Relaxed structures from a DFT study of these cases:
- As on Ga's site with added H near the interface of Al2O3 on As-terminated In0.5Ga0.5As(001)
- As on Ga's site near the interface of Al2O3 on As-terminated In0.5Ga0.5As(001)

They can include metastable forms and reference structures, such as a clean host or a free molecule. Learned potentials proposed many of the starting structures, and made any amorphous part.

A periodic cell (Al58As57Ga23H5In24O81, net moment 1 μB), relaxed in r2SCAN:
248
Lattice="11.849 0 0 0 11.7451 0 -0.5169 -0.4714 31.2563" pbc="T T T"
As 0.93 0.737 0.222
As 7.949 2.075 0.241
As 4.144 4.708 0.198
As 8.125 7.747 0.254
As 10.665 4.844 0.398
H 5.255 5.731 0.385
As 0.688 6.514 0.499
As 3.477 9.352 0.634
As 9.612 9.705 0.635
In 11.817 2.763 1.563
In 5.802 8.727 1.559
Ga 2.652 11.465 1.603
Ga 8.533 0.007 1.747
In 5.731 2.942 1.689
Ga 2.641 5.719 1.9
Ga 9.017 5.943 1.853
In 11.703 8.621 1.889
As 4.116 1.3 3
As 10.098 1.389 3.102
As 7.403 4.42 3.108
As 4.205 7.191 3.178
As 7.27 10.175 3.209
As 1.438 4.122 3.29
As 1.409 10.135 3.311
As 10.147 7.287 3.507
Ga 8.706 2.832 4.571
In 5.663 11.663 4.637
Ga 2.864 2.719 4.661
In 5.739 5.726 4.693
Ga 2.831 8.634 4.677
In 11.597 11.628 4.672
In 11.746 5.659 4.768
Ga 8.676 8.755 4.77
As 1.436 1.306 6.112
As 7.336 1.362 6.068
As 4.189 4.195 6.145
As 10.052 4.235 6.138
As 4.121 10.171 6.137
As 1.456 7.205 6.169
As 7.311 7.235 6.165
As 10.062 10.178 6.208
Ga 8.688 -0.085 7.588
In 5.788 2.775 7.64
In 11.687 2.775 7.584
Ga 2.798 5.688 7.557
Ga 8.726 5.762 7.585
In 5.73 8.732 7.62
Ga 2.684 11.543 7.639
In -0.085 8.762 7.67
As 4.195 7.115 8.985
As 4.152 1.284 9.053
As 10.094 1.312 9.061
As 1.439 4.256 9.059
As 7.419 4.255 9.065
As 10.1 7.23 9.058
As 7.361 10.174 9.083
As 1.584 10.031 9.207
In -0.106 11.554 10.439
Ga 2.8 2.761 10.498
Ga 8.77 2.79 10.51
In 5.795 5.728 10.494
In 11.623 5.667 10.509
Ga 8.735 8.698 10.549
In 5.775 -0.117 10.565
Ga 3.327 8.085 11.061
As 1.367 1.391 11.969
As 7.396 1.391 12.008
As 4.251 4.162 11.957
H 4.265 7.157 12.011
As 7.34 7.224 11.994
As 4.21 10.15 12.041
As 10.112 10.194 12.001
As 10.087 4.203 12.055
As 1.275 7.167 12.063
Ga 2.762 -0.11 13.307
Ga 8.668 5.713 13.393
Ga 8.784 -0.036 13.457
As 2.646 5.61 13.524
In -0.159 2.788 13.597
In 5.835 2.8 13.562
In 5.759 8.656 13.553
In 11.597 8.701 13.55
As 4.138 1.249 14.802
As 1.41 10.267 14.816
As 9.956 7.132 14.895
As 7.444 10.255 14.888
As 3.989 7.112 14.978
As 10.129 1.341 15.146
As 7.327 4.412 15.053
As 1.339 4.187 15.289
In 5.643 -0.227 16.345
Ga 8.773 8.774 16.33
Ga 2.791 8.88 16.294
Ga 2.809 2.45 16.48
Ga 8.69 2.913 16.469
In 11.474 5.799 16.547
In -0.112 -0.238 16.626
In 5.522 5.664 16.6
As 0.726 7.982 17.536
As 6.554 7.953 17.495
H 8.426 0.313 17.737
As 2.111 0.517 17.821
As 7.315 1.346 17.774
As 4.572 3.476 17.804
As 4.639 9.594 17.84
As 10.616 9.466 17.952
As 9.953 4.499 18.274
H 1.076 7.714 18.986
Al 2.998 3.966 19.452
O 9.609 -0.225 19.744
O 1.397 4.681 19.751
O 6.86 5.908 19.824
Al -0.176 3.764 19.87
Al 6.901 7.858 19.899
O -0.004 1.977 19.965
Al 8.614 5.718 19.983
Al 1.568 1.068 20.097
Al 7.469 1.753 20.203
O 6.932 9.638 20.161
O 4.538 0.374 20.307
O 8.756 7.497 20.4
Al 10.404 1.066 20.508
O 9.134 2.347 20.531
Al 8.337 10.677 20.51
O 2.737 2.506 20.64
O 3.811 5.183 20.56
Al 5.641 10.85 20.648
Al 4.499 1.989 20.75
O 6.106 2.808 20.712
Al 5.463 5.767 20.885
O 7.141 0.177 20.973
Al 2.121 5.86 21.043
O 5.444 7.537 21.083
O 1.137 -0.099 21.302
O 2.627 7.537 21.404
O 11.14 3.883 21.596
O 8.73 4.971 21.61
O 0.38 6.405 21.6
Al 9.842 8.253 21.656
O -0.309 8.909 21.843
O 9.124 9.878 21.877
Al 9.333 3.339 22.026
Al 4.134 8.339 22.012
O 4.737 10.055 22.018
O 10.499 0.752 22.285
O 6.23 5.147 22.408
Al 1.077 7.869 22.39
Al 0.65 10.416 22.381
O 4.407 2.677 22.489
Al 6.175 3.344 22.464
O 1.983 4.78 22.501
Al 0.182 5.005 22.635
O 7.794 2.567 22.653
Al 2.712 3.218 22.761
Al 7.918 5.914 22.927
O 9.29 7.172 22.986
O 1.938 9.411 23.032
Al 9.733 10.856 23.221
Al 11.41 1.855 23.346
O 1.236 2.437 23.312
Al 4.794 10.99 23.586
O 5.889 0.76 23.741
O 10.101 3.014 23.684
O 4.102 7.728 23.713
O 11.406 10.733 23.824
O 8.471 0.031 24.012
Al 7.473 1.489 24.017
O 3.533 0.525 24.118
O 1.231 7.312 24.087
O 7.091 7.081 24.219
O 6.107 3.162 24.311
O 11.442 5.184 24.32
Al 4.636 1.95 24.439
O 8.307 4.867 24.389
O 6.137 10.022 24.372
O 9.059 9.447 24.526
O 3.225 3.306 24.617
Al 8.814 7.726 24.623
Al 2.583 8.577 24.565
Al 5.396 7.193 24.78
O 3.769 9.976 24.849
Al 9.955 4.31 24.911
O -0.031 1.399 25.018
Al 7.719 10.456 24.965
Al 6.677 4.628 25.115
Al 1.523 2.391 25.217
O 5.118 5.488 25.267
Al 0.816 6.097 25.321
Al -0.134 -0.289 25.406
Al 3.022 -0.292 25.675
O 7.896 1.668 25.81
Al 3.604 4.622 25.811
O 2.475 5.903 25.934
O 1.359 10.738 25.931
O 9.578 6.965 25.953
Al 5.324 9.853 25.994
O 0.977 3.685 26.241
O 2.46 1.305 26.286
O 4.942 1.973 26.262
O 5.332 8.094 26.312
O 2.244 8.437 26.323
O 10.313 0.036 26.484
O 9.857 3.46 26.453
Al 9.527 1.668 26.605
O 7.115 10.255 26.599
Al 6.555 2.326 26.774
O 6.82 4.09 26.758
O 0.299 6.715 26.902
O 4.42 11.116 26.878
Al 10.585 7.549 27.247
O 11.149 9.249 27.262
Al 1.143 9.552 27.343
O 3.514 3.856 27.449
Al 3.502 2.036 27.542
Al 2.146 6.977 27.48
Al 1.106 3.659 27.979
Al 5.21 7.617 28.046
Al 10.629 10.82 27.995
O 3.841 6.523 28.242
Al 9.696 3.705 28.312
Al 7.698 10.01 28.263
O 9.383 1.928 28.375
O 6.902 2.013 28.435
Al 6.761 4.848 28.352
O 6.596 6.584 28.422
O 8.426 8.457 28.356
O 0.471 11.129 28.369
O 1.857 2.132 28.618
Al 4.755 11.216 28.647
O 11.358 4.1 28.686
O 1.685 5.297 28.695
O 1.776 8.442 28.662
O 9.053 11.11 28.726
O 8.468 4.911 28.764
O 10.349 6.752 28.837
O 4.706 9.156 28.776
O 4.458 1.336 28.902
Al 3.624 4.889 28.977
O 6.55 11.162 29.015
Al 8.45 6.858 29.101
Al 8.003 0.799 29.217
O 5.429 4.095 29.212
O 2.978 11.035 29.178
Al 1.555 0.458 29.351
Al -0.084 5.727 29.361
Al 3.063 9.273 29.585
Al 5.672 2.353 29.71
H 9.528 9.431 30.464

A periodic cell (Al58As57Ga23H5In24O81, net moment 1 μB), relaxed in r2SCAN:
248
Lattice="11.849 0 0 0 11.7451 0 -0.5169 -0.4714 31.2563" pbc="T T T"
As 0.938 0.756 0.225
As 7.951 2.085 0.238
As 4.148 4.727 0.205
As 8.13 7.76 0.258
As 10.675 4.868 0.401
H 5.256 5.754 0.381
As 0.698 6.536 0.494
As 3.486 9.379 0.639
As 9.617 9.72 0.637
In -0.024 2.784 1.562
In 5.812 8.749 1.557
Ga 2.667 11.497 1.602
Ga 8.54 0.027 1.748
In 5.742 2.972 1.689
Ga 2.644 5.744 1.905
Ga 9.023 5.964 1.859
In 11.714 8.642 1.885
As 4.126 1.334 3.007
As 10.103 1.415 3.106
As 7.413 4.442 3.116
As 4.214 7.218 3.18
As 7.271 10.202 3.213
As 1.436 4.147 3.297
As 1.417 10.164 3.305
As 10.156 7.313 3.508
In 5.682 -0.035 4.642
Ga 8.714 2.854 4.586
Ga 2.877 2.76 4.668
In 5.746 5.753 4.697
Ga 2.84 8.671 4.668
In 11.609 11.654 4.668
In 11.728 5.669 4.777
Ga 8.675 8.777 4.765
As 1.443 1.342 6.115
As 7.341 1.401 6.095
As 1.48 7.211 6.144
As 4.155 10.192 6.136
As 4.208 4.223 6.16
As 10.037 4.257 6.171
As 7.33 7.247 6.169
As 10.056 10.213 6.196
Ga 2.786 -0.104 7.602
Ga 8.688 -0.06 7.605
In 11.694 2.807 7.601
Ga 2.821 5.724 7.568
Ga 8.673 5.747 7.646
In 5.766 8.744 7.621
In 11.701 8.691 7.585
In 5.83 2.852 7.684
As 4.137 7.234 8.997
As 4.183 1.345 9.084
As 10.065 1.373 9.069
As 1.445 4.296 9.063
As 10.106 7.222 9.061
As 1.405 10.203 9.058
As 7.37 10.201 9.099
As 7.281 4.403 9.203
In 11.662 -0.086 10.542
Ga 2.775 2.796 10.515
Ga 8.723 2.878 10.506
In 11.668 5.726 10.549
Ga 2.831 8.733 10.453
Ga 8.787 8.73 10.534
In 5.797 -0.08 10.598
In 5.584 5.975 10.753
As 1.419 7.291 11.923
As 1.387 1.41 12.005
As 7.412 1.426 12.029
As 7.508 7.22 12.001
As 4.166 10.153 11.957
As 10.117 10.193 12.037
As 4.181 4.169 12.071
As 10.151 4.189 12.053
H 4.517 7.184 12.079
Ga 2.783 -0.124 13.305
In 5.523 8.362 13.325
Ga 8.757 5.678 13.403
Ga 8.728 -0.077 13.498
As 2.596 5.589 13.497
In -0.187 8.654 13.499
In -0.158 2.762 13.649
In 5.837 2.786 13.622
As 7.328 10.103 14.732
As 4.152 1.204 14.83
As 1.418 10.248 14.804
As 10.03 7.099 14.887
As 3.934 6.99 15.031
As 7.358 4.403 15.065
As 10.11 1.297 15.153
As 1.373 4.1 15.352
Ga 8.745 8.757 16.23
Ga 2.769 8.842 16.289
In 5.686 11.417 16.292
Ga 2.807 2.346 16.531
Ga 8.689 2.874 16.48
In 5.539 5.597 16.643
In 11.514 5.758 16.567
In -0.122 11.469 16.625
As 6.552 7.913 17.477
As 0.699 7.976 17.547
H 8.45 0.271 17.726
As 7.319 1.282 17.761
As 4.576 3.392 17.846
As 4.625 9.541 17.819
As 2.106 0.417 17.858
As 10.556 9.438 17.902
As 9.951 4.476 18.272
H 1.047 7.755 19.006
Al 2.993 3.952 19.457
O 9.619 -0.244 19.746
O 1.395 4.669 19.747
O 6.861 5.893 19.823
Al -0.177 3.746 19.868
Al 6.9 7.846 19.886
O 0.002 1.959 19.965
Al 8.615 5.704 19.98
Al 1.569 1.045 20.113
O 6.93 9.628 20.149
Al 7.481 1.726 20.188
O 4.554 0.368 20.299
O 8.755 7.483 20.399
Al 10.409 1.048 20.51
O 9.14 2.329 20.528
Al 8.343 10.657 20.504
O 3.811 5.176 20.552
Al 4.515 1.996 20.703
O 2.729 2.492 20.657
O 6.135 2.796 20.703
Al 5.652 10.846 20.657
Al 5.465 5.757 20.884
O 7.155 0.16 20.981
Al 2.121 5.851 21.04
O 5.447 7.527 21.081
O 1.134 -0.109 21.327
O 2.628 7.528 21.408
O 11.143 3.866 21.593
O 8.734 4.956 21.607
O 0.382 6.391 21.602
Al 9.841 8.238 21.657
O -0.31 8.893 21.85
O 9.123 9.862 21.878
Al 9.335 3.323 22.023
Al 4.138 8.328 22.01
O 4.738 10.046 22.018
O 10.497 0.735 22.288
O 6.234 5.134 22.405
Al 1.077 7.853 22.397
Al 0.645 10.399 22.393
O 4.421 2.667 22.467
Al 6.184 3.327 22.455
O 1.989 4.762 22.491
Al 0.188 4.986 22.632
O 7.802 2.555 22.659
Al 2.716 3.191 22.724
Al 7.921 5.9 22.922
O 9.291 7.158 22.987
O 1.933 9.395 23.042
Al 9.73 10.844 23.221
Al 11.414 1.841 23.342
O 1.239 2.427 23.304
Al 4.793 10.981 23.586
O 5.891 0.747 23.746
O 10.106 2.999 23.68
O 4.106 7.721 23.713
O 11.402 10.72 23.833
O 8.471 0.018 24.017
Al 7.475 1.477 24.018
O 3.533 0.518 24.114
O 1.238 7.289 24.092
O 7.093 7.065 24.221
O 6.11 3.152 24.308
O 11.444 5.169 24.316
Al 4.638 1.943 24.431
O 8.312 4.855 24.385
O 6.134 10.007 24.372
O 9.055 9.433 24.527
O 3.23 3.295 24.603
Al 8.814 7.712 24.623
Al 2.585 8.562 24.567
Al 5.398 7.185 24.78
Al 9.958 4.296 24.902
O 3.767 9.969 24.85
O -0.025 1.394 25.017
Al 7.716 10.443 24.965
Al 6.68 4.621 25.107
Al 1.531 2.39 25.203
O 5.121 5.479 25.262
Al 0.826 6.066 25.324
Al -0.132 -0.292 25.408
Al 3.021 -0.296 25.672
O 7.898 1.662 25.81
Al 3.609 4.61 25.8
O 2.489 5.899 25.937
O 1.359 10.737 25.939
O 9.577 6.957 25.957
Al 5.32 9.846 25.994
O 0.987 3.694 26.227
O 2.46 1.304 26.28
O 4.942 1.969 26.258
O 5.332 8.086 26.313
O 2.243 8.433 26.325
O 9.862 3.452 26.449
O 10.316 0.032 26.486
Al 9.528 1.661 26.604
O 7.11 10.251 26.6
Al 6.556 2.323 26.767
O 6.823 4.087 26.754
O 0.306 6.699 26.903
O 4.419 11.114 26.876
Al 10.596 7.538 27.24
O 11.151 9.24 27.262
Al 1.145 9.549 27.346
O 3.516 3.852 27.445
Al 3.504 2.033 27.535
Al 2.153 6.974 27.478
Al 1.109 3.657 27.969
Al 5.214 7.614 28.047
Al 10.626 10.811 27.994
O 3.843 6.522 28.248
Al 9.698 3.703 28.303
Al 6.763 4.842 28.348
Al 7.692 10.013 28.265
O 9.383 1.927 28.374
O 6.902 2.014 28.43
O 6.598 6.578 28.425
O 8.413 8.46 28.368
O 0.465 11.121 28.377
O 1.854 2.13 28.609
Al 4.753 11.216 28.644
O 11.36 4.099 28.678
O 1.69 5.289 28.696
O 1.778 8.437 28.664
O 9.05 11.109 28.723
O 8.47 4.906 28.763
O 10.349 6.751 28.833
O 4.708 9.154 28.776
O 4.456 1.335 28.901
Al 3.625 4.886 28.973
O 6.547 11.167 29.017
Al 8.449 6.857 29.098
Al 8.005 0.802 29.212
O 5.428 4.092 29.211
O 2.975 11.034 29.172
Al 1.553 0.458 29.345
Al -0.082 5.725 29.355
Al 3.064 9.273 29.583
Al 5.673 2.351 29.704
H 9.53 9.445 30.464

A periodic cell (Al58As57Ga23H5In24O81, charge +1), relaxed in r2SCAN:
248
Lattice="11.849 0 0 0 11.7451 0 -0.5169 -0.4714 31.2563" pbc="T T T"
As 0.933 0.76 0.231
As 7.954 2.095 0.238
As 4.156 4.752 0.208
As 8.132 7.769 0.262
As 10.678 4.89 0.404
H 5.265 5.779 0.374
As 0.7 6.555 0.479
As 3.486 9.388 0.644
As 9.618 9.733 0.627
In -0.021 2.801 1.548
In 5.82 8.762 1.539
Ga 2.672 11.51 1.595
Ga 8.543 0.043 1.728
In 5.745 2.991 1.666
Ga 2.649 5.775 1.886
Ga 9.034 5.986 1.863
In 11.721 8.662 1.862
As 4.135 1.353 2.994
As 10.105 1.429 3.094
As 7.415 4.458 3.103
As 4.212 7.242 3.176
As 7.281 10.214 3.196
As 1.45 4.171 3.272
As 1.418 10.178 3.3
As 10.174 7.34 3.506
In 5.694 -0.024 4.609
Ga 2.879 2.781 4.635
Ga 8.715 2.874 4.556
In 11.613 -0.071 4.652
In 11.766 5.7 4.75
In 5.753 5.774 4.67
Ga 2.834 8.688 4.661
Ga 8.689 8.809 4.746
As 1.443 1.383 6.089
As 7.352 1.407 6.075
As 4.208 4.248 6.137
As 10.071 4.275 6.123
As 7.327 7.281 6.142
As 4.149 10.228 6.112
As 1.489 7.233 6.169
As 10.066 10.236 6.193
Ga 8.748 5.808 7.544
Ga 2.784 -0.055 7.562
Ga 8.697 -0.038 7.594
In 5.776 2.807 7.623
In 11.696 2.83 7.589
Ga 2.828 5.718 7.565
In 11.692 8.713 7.598
In 5.754 8.787 7.583
As 7.444 4.273 9.036
As 4.141 7.255 9.01
As 1.425 10.258 9.015
As 4.167 1.356 9.105
As 10.09 1.377 9.069
As 1.419 4.335 9.066
As 10.072 7.252 9.074
As 7.352 10.235 9.08
In 6.066 6.066 10.246
Ga 2.797 8.8 10.427
In -0.176 -0.089 10.55
Ga 2.701 2.794 10.485
Ga 8.742 8.781 10.537
In 5.794 -0.071 10.608
Ga 8.815 2.857 10.572
In -0.172 5.807 10.565
H 4.558 5.304 11.543
As 1.436 7.396 11.862
As 1.383 1.407 12.034
As 7.395 1.457 12.038
As 4.207 10.106 11.964
As 10.088 10.217 12.039
As 10.188 4.235 12.087
As 7.403 7.282 12.062
As 3.96 4.089 12.275
Ga 2.803 -0.152 13.309
Ga 8.722 5.677 13.429
Ga 8.746 -0.024 13.501
In -0.186 8.677 13.459
As 2.361 5.609 13.559
In 5.683 8.61 13.564
In -0.12 2.795 13.738
In 5.875 2.797 13.705
As 4.13 1.212 14.844
As 1.4 10.261 14.793
As 3.929 7.002 14.904
As 10.048 7.097 14.867
As 7.403 10.201 14.865
As 7.36 4.429 15.118
As 10.111 1.306 15.184
As 1.411 4.015 15.518
Ga 2.767 8.822 16.228
Ga 8.765 8.692 16.287
In 5.641 11.461 16.372
Ga 8.697 2.885 16.534
Ga 2.757 2.239 16.638
In 5.444 5.602 16.618
In 11.506 5.698 16.573
In -0.114 11.454 16.653
As 0.714 7.932 17.503
As 6.526 7.89 17.467
H 8.431 0.266 17.744
As 7.313 1.29 17.799
As 4.563 3.376 17.844
As 4.586 9.518 17.796
As 2.13 0.273 17.924
As 10.585 9.4 17.917
As 9.931 4.473 18.29
H 1.101 7.726 18.954
Al 2.988 3.939 19.465
O 9.624 -0.265 19.741
O 1.387 4.655 19.749
O 6.841 5.893 19.821
Al -0.179 3.727 19.871
Al 6.884 7.843 19.887
O 0.003 1.939 19.95
Al 8.591 5.698 19.988
Al 1.566 1.02 20.132
O 6.92 9.629 20.136
Al 7.475 1.723 20.235
O 4.574 0.357 20.294
O 8.74 7.478 20.399
Al 10.409 1.03 20.511
O 9.143 2.316 20.531
Al 8.345 10.646 20.505
O 2.727 2.47 20.639
O 3.801 5.17 20.552
Al 4.505 1.979 20.722
O 6.117 2.789 20.714
Al 5.664 10.845 20.692
Al 5.45 5.756 20.89
O 7.168 0.147 21.011
Al 2.111 5.842 21.042
O 5.432 7.529 21.08
O 1.125 -0.107 21.365
O 2.618 7.518 21.411
O 11.139 3.851 21.593
O 8.723 4.946 21.608
O 0.372 6.379 21.604
Al 9.834 8.225 21.662
O -0.318 8.881 21.859
O 9.115 9.848 21.88
Al 9.332 3.313 22.025
Al 4.123 8.325 22.018
O 4.733 10.042 22.03
O 10.488 0.722 22.29
O 6.223 5.131 22.407
Al 1.068 7.839 22.404
Al 0.637 10.385 22.41
O 4.405 2.66 22.476
Al 6.17 3.326 22.464
O 1.982 4.754 22.494
O 7.789 2.543 22.648
Al 0.181 4.974 22.635
Al 2.71 3.192 22.759
Al 7.912 5.891 22.926
O 9.28 7.146 22.989
O 1.929 9.381 23.049
Al 9.719 10.828 23.228
Al 11.405 1.826 23.346
O 1.228 2.424 23.316
Al 4.783 10.973 23.6
O 5.883 0.741 23.747
O 10.096 2.987 23.68
O 4.097 7.712 23.719
O 11.39 10.707 23.843
O 8.463 0.008 24.02
Al 7.47 1.467 24.015
O 3.526 0.511 24.125
O 1.228 7.277 24.101
O 7.085 7.053 24.228
O 6.103 3.148 24.311
O 11.437 5.157 24.319
Al 4.632 1.934 24.44
O 8.305 4.844 24.384
O 6.125 10.001 24.381
O 9.044 9.423 24.531
O 3.223 3.29 24.615
Al 8.805 7.702 24.626
Al 2.577 8.55 24.575
Al 5.39 7.179 24.786
Al 9.95 4.286 24.902
O 3.757 9.96 24.86
O -0.039 1.384 25.025
Al 7.707 10.436 24.974
Al 6.673 4.619 25.11
Al 1.515 2.381 25.216
O 5.113 5.474 25.269
Al 0.816 6.052 25.333
Al -0.143 -0.303 25.416
Al 3.011 -0.304 25.681
O 7.895 1.658 25.807
Al 3.604 4.606 25.809
O 2.482 5.893 25.945
O 1.35 10.731 25.949
O 9.57 6.947 25.959
Al 5.312 9.839 26.003
O 0.977 3.689 26.235
O 2.451 1.298 26.288
O 4.937 1.962 26.264
O 5.326 8.08 26.32
O 2.232 8.425 26.332
O 9.857 3.445 26.45
O 10.305 0.021 26.492
Al 9.524 1.654 26.602
O 7.101 10.25 26.609
Al 6.553 2.319 26.764
O 6.819 4.083 26.756
O 0.298 6.684 26.917
O 4.411 11.108 26.884
Al 10.589 7.533 27.24
O 11.144 9.233 27.265
Al 1.136 9.541 27.352
Al 3.498 2.026 27.539
O 3.512 3.845 27.451
Al 2.15 6.968 27.482
Al 1.102 3.65 27.977
Al 10.617 10.802 27.998
Al 5.211 7.608 28.053
Al 9.692 3.699 28.298
O 3.839 6.518 28.253
Al 7.682 10.01 28.272
O 9.379 1.923 28.375
O 6.898 2.008 28.427
Al 6.759 4.835 28.351
O 6.594 6.571 28.434
O 8.401 8.458 28.375
O 0.455 11.112 28.388
O 1.848 2.124 28.617
O 11.352 4.097 28.683
O 1.689 5.28 28.702
O 1.771 8.429 28.672
O 9.044 11.104 28.732
Al 4.748 11.212 28.651
O 8.465 4.899 28.769
O 10.337 6.75 28.835
O 4.704 9.149 28.784
O 4.449 1.33 28.908
Al 3.62 4.882 28.973
O 6.541 11.167 29.028
Al 8.441 6.851 29.094
Al 8.003 0.801 29.208
O 5.424 4.084 29.215
O 2.968 11.029 29.179
Al 1.546 0.452 29.345
Al -0.084 5.731 29.336
Al 3.059 9.268 29.583
Al 5.671 2.344 29.696
H 9.522 9.45 30.453

A periodic cell (Al58As57Ga23H5In24O81, charge +1), relaxed in r2SCAN:
248
Lattice="11.849 0 0 0 11.7451 0 -0.5169 -0.4714 31.2563" pbc="T T T"
As 0.919 0.765 0.22
As 7.949 2.097 0.241
As 4.139 4.747 0.209
As 8.112 7.766 0.253
As 10.651 4.88 0.395
H 5.247 5.773 0.392
As 0.67 6.55 0.474
As 3.463 9.39 0.64
As 9.594 9.73 0.631
In 11.805 2.797 1.546
In 5.792 8.755 1.541
Ga 2.647 11.511 1.595
Ga 8.52 0.04 1.732
In 5.724 2.981 1.67
Ga 2.614 5.775 1.88
Ga 9.005 5.977 1.855
In 11.692 8.653 1.868
As 4.105 1.353 2.998
As 10.079 1.431 3.094
As 7.387 4.452 3.105
As 4.174 7.237 3.172
As 7.247 10.215 3.191
As 1.408 4.182 3.273
As 1.39 10.175 3.297
As 10.137 7.331 3.504
In 5.655 -0.036 4.617
Ga 2.852 2.804 4.625
Ga 8.687 2.869 4.565
In 11.581 11.669 4.645
In 5.701 5.755 4.664
Ga 2.801 8.686 4.664
Ga 8.644 8.799 4.737
In 11.704 5.685 4.769
As 1.406 1.409 6.056
As 7.312 1.405 6.072
As 7.266 7.274 6.122
As 4.121 10.211 6.126
As 4.17 4.244 6.157
As 9.999 4.277 6.163
As 1.448 7.221 6.161
As 10.022 10.232 6.176
Ga 2.761 -0.009 7.512
Ga 8.658 -0.045 7.581
In 5.767 2.817 7.643
In 11.669 2.833 7.588
Ga 2.792 5.738 7.583
Ga 8.616 5.798 7.574
In 5.714 8.742 7.609
In 11.642 8.7 7.572
As 1.367 10.326 8.92
As 4.119 7.226 9.049
As 9.996 7.238 9.031
As 4.143 1.354 9.101
As 10.039 1.387 9.05
As 1.427 4.297 9.083
As 7.288 4.344 9.13
As 7.317 10.218 9.065
Ga 2.781 8.891 10.269
In 11.621 -0.088 10.519
Ga 8.723 2.866 10.518
In 11.579 5.726 10.466
Ga 8.661 8.728 10.519
In 5.758 -0.097 10.593
Ga 2.749 2.802 10.553
In 5.636 5.784 10.624
As 1.084 7.691 11.527
As 4.172 10.058 11.945
As 1.379 1.36 12.005
As 7.369 1.434 12.015
As 7.322 7.208 12.009
As 10.013 10.217 12.001
As 10.125 4.216 12.059
As 4.141 4.161 12.175
H 2.077 6.904 12.359
Ga 2.791 -0.191 13.294
Ga 8.669 5.675 13.401
Ga 8.717 -0.025 13.469
In 5.693 8.568 13.545
In 11.565 8.743 13.485
In -0.166 2.737 13.63
In 5.841 2.77 13.65
As 2.529 5.364 13.686
As 4.17 1.142 14.815
As 10.026 7.073 14.84
As 1.428 10.2 14.795
As 7.409 10.182 14.85
As 3.988 6.918 14.962
As 7.37 4.367 15.089
As 10.121 1.28 15.166
As 1.422 3.945 15.409
Ga 2.804 8.755 16.228
Ga 8.783 8.687 16.275
In 5.668 11.427 16.378
Ga 8.715 2.859 16.514
In 11.536 5.72 16.519
Ga 2.868 2.226 16.581
In 5.559 5.586 16.639
In -0.088 11.432 16.627
As 0.736 7.922 17.504
As 6.583 7.886 17.482
H 8.451 0.252 17.753
As 7.332 1.278 17.797
As 4.599 3.388 17.837
As 4.619 9.477 17.793
As 2.137 0.319 17.888
As 10.606 9.392 17.909
As 9.983 4.462 18.259
H 1.087 7.656 18.953
Al 3.018 3.935 19.459
O 9.654 -0.265 19.738
O 1.418 4.654 19.742
O 6.88 5.888 19.82
O 0.025 1.942 19.949
Al -0.148 3.729 19.871
Al 6.923 7.843 19.896
Al 8.633 5.699 19.979
Al 1.589 1.024 20.117
O 6.95 9.629 20.143
Al 7.497 1.724 20.232
O 4.601 0.347 20.293
O 8.777 7.478 20.394
Al 10.433 1.034 20.508
O 9.166 2.321 20.523
O 3.832 5.166 20.545
Al 8.375 10.648 20.505
O 2.755 2.462 20.612
Al 4.523 1.968 20.726
O 6.133 2.784 20.711
Al 5.696 10.843 20.701
Al 5.483 5.751 20.883
O 7.197 0.149 21.011
Al 2.142 5.841 21.037
O 5.467 7.523 21.079
O 1.151 -0.115 21.34
O 2.649 7.517 21.407
O 11.164 3.856 21.589
O 8.753 4.947 21.601
O 0.401 6.382 21.594
Al 9.864 8.226 21.661
O -0.29 8.881 21.853
O 9.144 9.848 21.878
Al 9.355 3.314 22.021
Al 4.155 8.319 22.017
O 4.76 10.037 22.032
O 10.514 0.73 22.286
O 6.249 5.127 22.402
Al 1.097 7.841 22.398
Al 0.661 10.388 22.402
O 4.419 2.659 22.473
Al 6.189 3.323 22.461
O 2.006 4.756 22.49
O 7.811 2.544 22.642
Al 0.203 4.981 22.631
Al 2.735 3.203 22.782
Al 7.935 5.89 22.922
O 9.304 7.148 22.985
O 1.951 9.383 23.045
Al 9.74 10.826 23.23
Al 11.426 1.832 23.347
O 1.252 2.426 23.319
Al 4.803 10.972 23.601
O 5.903 0.742 23.741
O 10.116 2.993 23.677
O 4.122 7.713 23.718
O 11.413 10.712 23.837
O 8.484 0.012 24.017
Al 7.489 1.47 24.014
O 3.546 0.512 24.125
O 1.253 7.273 24.092
O 7.106 7.059 24.218
O 6.123 3.146 24.307
O -0.392 5.16 24.314
Al 4.653 1.932 24.443
O 8.323 4.844 24.382
O 6.147 10.004 24.382
O 9.064 9.428 24.527
O 3.246 3.296 24.619
Al 8.823 7.706 24.62
Al 2.599 8.551 24.572
Al 5.415 7.182 24.787
Al 9.97 4.289 24.902
O 3.778 9.961 24.859
O -0.021 1.388 25.025
Al 7.728 10.442 24.975
Al 6.693 4.614 25.111
Al 1.529 2.383 25.221
O 5.137 5.475 25.267
Al 0.838 6.051 25.33
Al -0.126 -0.301 25.414
Al 3.029 -0.303 25.681
O 7.909 1.657 25.807
Al 3.627 4.612 25.814
O 2.503 5.896 25.943
O 1.367 10.734 25.945
O 9.587 6.949 25.951
Al 5.332 9.843 26.004
O 0.993 3.696 26.234
O 2.469 1.3 26.287
O 4.954 1.962 26.264
O 5.345 8.083 26.32
O 2.247 8.428 26.327
O 9.872 3.446 26.449
O 10.319 0.023 26.488
Al 9.537 1.656 26.605
O 7.119 10.257 26.608
Al 6.569 2.315 26.769
O 6.832 4.079 26.757
O 0.314 6.687 26.91
O 4.427 11.109 26.884
Al 10.604 7.534 27.233
O 11.157 9.235 27.258
Al 1.149 9.543 27.348
Al 3.512 2.029 27.541
O 3.528 3.848 27.453
Al 2.164 6.971 27.48
Al 1.115 3.655 27.978
Al 10.629 10.804 27.997
Al 5.224 7.612 28.055
Al 9.704 3.702 28.302
O 3.852 6.52 28.252
Al 7.695 10.014 28.274
O 9.391 1.925 28.376
O 6.911 2.009 28.432
Al 6.769 4.835 28.352
O 6.605 6.571 28.427
O 8.408 8.46 28.372
O 0.469 11.114 28.381
O 1.859 2.127 28.614
O 11.365 4.102 28.681
O 1.7 5.286 28.699
O 1.782 8.431 28.666
O 9.057 11.108 28.731
Al 4.759 11.214 28.652
O 8.476 4.903 28.763
O 10.347 6.753 28.825
O 4.712 9.152 28.784
O 4.462 1.333 28.907
Al 3.632 4.885 28.978
O 6.552 11.167 29.029
Al 8.45 6.854 29.09
Al 8.015 0.802 29.216
O 5.435 4.088 29.221
O 2.978 11.034 29.177
Al 1.554 0.455 29.345
Al -0.074 5.737 29.331
Al 3.065 9.272 29.583
Al 5.681 2.347 29.702
H 9.505 9.452 30.46
